| Formula | Symmetry | Case | Method | WF [eV] |
|---|---|---|---|---|
| cubic strontium molybdate(IV) | - | (310) face, half a layer of O termination above MoO (out of SrMoO) and 2 O | DFT (r2SCAN) | 3.56 |
| BaRhGe3 | I4mm | (101) surface, ending in half a plane of Ba over Ge and Ge | DFT (r2SCAN) | 2.45 |
| P1 Sn3 Zr5 | P6₃/mcm, hexagonal | (0001) face, Zr₃Sn₃ termination above Zr₂P | DFT (r2SCAN) | 4.06 |
| Cu2ZnSnTeSe3 | Cm | (20-1) surface, ending in Te over 2 Cu | r2SCAN+rVV10 | 5.35 |
| HfSb | P213 | (111) surface, ending in Hf over 3 Sb | DFT (r2SCAN) | 3.93 |
| Al3 Zn5 | Cmmm, orthorhombic | (010) face, Zn₃Al termination above Zn₂Al₂ | DFT (r2SCAN) | 4.54 |
| orthorhombic PdSn | - | (001) face, Sn termination above Pd | DFT (r2SCAN) | 4.27 |
| YbS2 | P-1 | (10-2) surface, ending in 7 S over S | DFT (r2SCAN) | 5.75 |
| V7O13 | P-1 | (110) surface, ending in O (out of VO3) over V2O2 (out of V3O4) and VO3 | DFT (r2SCAN) | 5.46 |
| Nb3S5 | P1 | (001) surface, ending in S over S, Nb and S | DFT (r2SCAN) | 5.21 |
| Ag1 Ba1 Cu1 Sb2 | P4/nmm, tetragonal | (001) face, half a layer of Ag termination above Sb | r2SCAN+rVV10 | 4.50 |
| K2SnBi | Pbcm | (100) surface, ending in K over Bi | r2SCAN+rVV10 | 1.51 |
| AgMo6Te6 | C2/m | (001) surface, ending in half a plane of Ag over Te | r2SCAN+rVV10 | 4.46 |
| Ca1 Ge2 Ni2 | I4/mmm, tetragonal | (101) face, half a layer of Ca termination above Ni | DFT (r2SCAN) | 3.26 |
| cubic SrMn₇O₁₂ | - | (211) face, O termination above SrMn (out of SrMn₃), O, O and O | DFT (r2SCAN) | 4.28 |
| Ir2 Pd1 Sn3 Y3 | P6̄2m, hexagonal | (112̄1) face, Pd termination above Sn | DFT (r2SCAN) | 4.17 |